Simulation summary

We ran r2SCAN+rVV10 on the reaction Cl* + SiMe3* → SiMe3Cl (ligand's removal by a reducing agent's fragment; following SiMe3Cl → SiMe3* + Cl*; the grafted Si is bonded to three Cu of the surface) on bare Cu(111) surface (0.88 nm² cell) and found that its zero-point correction to the activation barrier is 0.00 eV and its zero-point correction to the reaction energy (to the separated products) is 0.01 eV.